Computed values

At the DFT (r2SCAN) level, an O dangling bond (backed by one Si) with added CH3 near the interface of SiO2 on Si0.75Ge0.25(001) strained to Si (5.4 Å into the a-SiO2 from interface 1) (remark: one site in one model; this method missed its lab check) shows a r(C-H) at charge 0 of 1.090 Å, a harmonic wavenumber of the C-H stretching vibration for charge state 0 of 3076 cm⁻¹, an anharmonic C-H stretch wavenumber, charge state 0 of 2953 cm⁻¹, a C-D stretch frequency in the harmonic approximation, charge state 0 of 2258 cm⁻¹ and an anharmonic C-D stretching frequency, charge state 0 of 2192 cm⁻¹.
At the DFT (r2SCAN) level, C on N's site with added H near the interface of Al2O3 on GaN(0001) (4.1 Å into the GaN from interface 1, the Ga face, (0001), of GaN against Al2O3) (remark: one site in one model; this method missed its lab check) shows a r(C-H) at charge 0 of 1.095 Å, a harmonic wavenumber of the C-H stretching vibration for charge state 0 of 3014 cm⁻¹, an anharmonic C-H stretch wavenumber, charge state 0 of 2882 cm⁻¹, a C-D stretch frequency in the harmonic approximation, charge state 0 of 2213 cm⁻¹ and an anharmonic C-D stretching frequency, charge state 0 of 2141 cm⁻¹.